Computed values

Cd4SSe3 (Pm) (-0.8% biaxial strain in the (001) plane) was studied in r²SCAN, where its E_strain equals 0.779 meV per atom and its ⟨σ_∥⟩ (tension positive) equals -0.560 GPa. Within rSCAN, B2NP (Pmc21) (+2.4% biaxial strain in the (001) plane) is found to have an E_strain of 18.44 meV per atom and a ⟨σ_∥⟩ (tension positive) of 13.87 GPa. Within r²SCAN, Al2AsSb (I-42d) (+2.4% biaxial strain in the (001) plane, other dimensions held) is found to have an E_strain of 13.09 meV per atom and a ⟨σ_∥⟩ (tension positive) of 3.198 GPa. Within MACE-MPA-0 (machine-learned potential), RhPt5 (Cmmm) (+3% biaxial strain in the (010) plane) is found to have an E_strain of 14.66 meV per atom and a ⟨σ_∥⟩ (tension positive) of 4.613 GPa. Within PET-MAD-S 1.6 (machine-learned potential), GaAl3N4 (P3m1) (+1.2% uniaxial strain along [0001]) is found to have an E_strain of 1.620 meV per atom and a uniaxial stress σ (positive in tension) of 4.042 GPa. Within r2SCAN+D3(BJ)-ATM, NiAs-type MgTe (+0.5% biaxial strain in the (0001) plane) is found to have an E_strain of 0.453 meV per atom and a ⟨σ_∥⟩ (tension positive) of 0.555 GPa. Within CAM-B3LYP, chalcopyrite TlAgSe2 (-1.5% biaxial strain in the (100) plane) is found to have an E_strain of 1.927 meV per atom and a ⟨σ_∥⟩ (tension positive) of -0.694 GPa. Within SCAN+rVV10, KRb3I4 (Cmmm) (-1% biaxial strain in the (001) plane) is found to have an E_strain of 0.722 meV per atom and a ⟨σ_∥⟩ (tension positive) of -0.239 GPa. Pd3Si2 (R-3m) (-2.4% biaxial strain in the (0001) plane) was studied in TM (remark: doubtful), where its E_strain equals 16.35 meV per atom. Within r2SCAN+rVV10, Cs2PbBr4 (C2/m) (-2% biaxial strain in the (010) plane) is found to have an E_strain of 2.896 meV per atom and a ⟨σ_∥⟩ (tension positive) of -0.601 GPa. K3CsH4 (I4/mmm) (+2.4% biaxial strain in the (001) plane, other dimensions held) was studied in LDA, where its E_strain equals 2.917 meV per atom and its ⟨σ_∥⟩ (tension positive) equals 0.849 GPa. Within rMS-RPBEl, hexagonal diamond Si (P6_3/mmc) (-1.5% biaxial strain in the (0001) plane) is found to have an E_strain of 6.921 meV per atom and a ⟨σ_∥⟩ (tension positive) of -3.691 GPa. Within PBEsol, Al3Ga4PAs6 (R3m) (+3% uniaxial strain along [0001], other dimensions held) is found to have an E_strain of 8.789 meV per atom and a uniaxial stress σ (positive in tension) of 4.106 GPa. Within MS-B86bl, Al5P4As (I-4m2) (-1.2% uniaxial strain along [100]) is found to have an E_strain of 1.274 meV per atom and a uniaxial stress σ (positive in tension) of -1.583 GPa. Sc4Se3SCl4 (Fmm2) (+1% biaxial strain in the (001) plane) was studied in rVV10, where its E_strain equals 1.863 meV per atom and its ⟨σ_∥⟩ (tension positive) equals 1.196 GPa. Within PET-OMAD-S (machine-learned potential), HfCaNa2Te4 (P2/m) (-2.4% biaxial strain in the (001) plane, other dimensions held) is found to have an E_strain of 8.581 meV per atom and a ⟨σ_∥⟩ (tension positive) of -2.016 GPa. β-TeO3 (-3% biaxial strain in the (11-20) plane) was studied in optB88-vdW, where its E_strain equals 18.98 meV per atom and its ⟨σ_∥⟩ (tension positive) equals -8.585 GPa. antiperovskite SnCa3O (+1.5% biaxial strain in the (111) plane, other dimensions held) was studied in CHGNet 0.3.0 (machine-learned potential), where its E_strain equals 4.929 meV per atom and its ⟨σ_∥⟩ (tension positive) equals 2.215 GPa. Within r²SCAN, WN2 (Fd-3m) (+1.2% biaxial strain in the (001) plane) is found to have an E_strain of 2.308 meV per atom and a ⟨σ_∥⟩ (tension positive) of 1.256 GPa. Within SevenNet-l3i5 (machine-learned potential), ZrRuRhGa (F-43m) (+3.38% shear strain between [110] and [001]) is found to have an E_strain of 2.908 meV per atom and a τ of 1.768 GPa. Within PET-OMat-S+D3(BJ) (machine-learned potential), ceria (CeO2) (Fm-3m) (+2% biaxial strain in the (001) plane) is found to have an E_strain of 12.35 meV per atom and a ⟨σ_∥⟩ (tension positive) of 7.244 GPa. Within PBEsol, Ga2Li2Se3Te (C2) (-1% biaxial strain in the (010) plane) is found to have an E_strain of 0.811 meV per atom and a ⟨σ_∥⟩ (tension positive) of -0.537 GPa. Within PBEsol, CdAg2GeTe2Se2 (C2) (-0.75% biaxial strain in the (100) plane) is found to have an E_strain of 0.411 meV per atom and a ⟨σ_∥⟩ (tension positive) of -0.313 GPa. Within r²SCAN, Al3InP3Sb (Pmm2) (+3% biaxial strain in the (001) plane, other dimensions held) is found to have an E_strain of 21.11 meV per atom and a ⟨σ_∥⟩ (tension positive) of 4.448 GPa. Within PBEsol+D3(BJ), chalcopyrite InLiTe2 (+1.6% biaxial strain in the (110) plane) is found to have an E_strain of 2.091 meV per atom and a ⟨σ_∥⟩ (tension positive) of 0.765 GPa. zinc-blende GaN (+2.4% biaxial strain in the (110) plane, other dimensions held) was studied in Stillinger-Weber (force field), where its E_strain equals 19.61 meV per atom and its ⟨σ_∥⟩ (tension positive) equals 10.97 GPa. Within r²SCAN, CdMg3O4 (Pmmm) (+1.5% uniaxial strain along [100], other dimensions held) is found to have an E_strain of 2.134 meV per atom and a uniaxial stress σ (positive in tension) of 4.312 GPa. baddeleyite-type NbNO (P21/c) (+0.5% biaxial strain in the (010) plane) was studied in r²SCAN, where its E_strain equals 0.758 meV per atom and its ⟨σ_∥⟩ (tension positive) equals 2.279 GPa. ScLaNa2SeS3 (Pm) (+2% biaxial strain in the (010) plane) was studied in PBEsol, where its E_strain equals 5.019 meV per atom and its ⟨σ_∥⟩ (tension positive) equals 1.699 GPa. Within PET-OMAD-S (machine-learned potential), CdAg2SiS4 (Pmn2_1) (+1.2% shear strain between [010] and [100]) is found to have an E_strain of 0.129 meV per atom and a τ of 0.171 GPa. Ge2Sn3 (R3m) (+1.5% biaxial strain in the (0001) plane) was studied in PET-OMAD-S (machine-learned potential), where its E_strain equals 3.875 meV per atom and its ⟨σ_∥⟩ (tension positive) equals 1.366 GPa. BeO (P42/mnm) (+2% biaxial strain in the (110) plane) was studied in r²SCAN, where its E_strain equals 8.127 meV per atom and its ⟨σ_∥⟩ (tension positive) equals 9.303 GPa.